DFT results

rhombohedral MgYLuNi9 (R3m) by SevenNet-0 (machine-learned potential) => ΔH_f -0.40 eV atom⁻¹
tetragonal Pd7CuAs2 (I4/mmm), substitutional Pb impurity at the As site, sublattice concentration 1/6 by DFT-PBEsol (remark: doubtful: it relaxed to a cell whose proportions differ from the given one's by over 8%) => substitution energy 1.15 eV
trigonal Hf3SSe3Te2 (P3m1), substitutional Sb impurity at the S site, sublattice concentration 1/4 by r2SCAN+D3(BJ) => lattice parameter a 3.807 Å, unit-cell parameter c 19.05 Å, average distance from the impurity site to the 3 nearest atoms 2.875 Å, per-atom volume change ΔV/V_0 0.209 %
monoclinic In2AlGa2As4Sb (Cm) by B1WC => computed E_gap 0.88 eV
Pb3Ga3Ge2SbO14 (P321), neutral Ga vacancy, 46-atom cell, from the pure elements by DFT-HSE06 => E_form 8.98 eV
cubic calcium fluoride, substitutional Cr impurity at the Ca site, sublattice concentration 1/8 by r2SCAN+rVV10 => substitution energy 5.38 eV
rhombohedral perovskite BiAlO3, substitutional Cu impurity at the Al site, sublattice concentration 1/8 by DFT-r2SCAN => M_tot per cell 1.999 μ_B, max. atomic spin moment m_s 0.976 μ_B
delta-Pd2Al3, substitutional Nb impurity at the Pd site, sublattice concentration 1/18 by r2SCAN+SOC => D(E) averaged from about 0.4 eV below to about 0.4 eV above E_F 0.306 states/eV per atom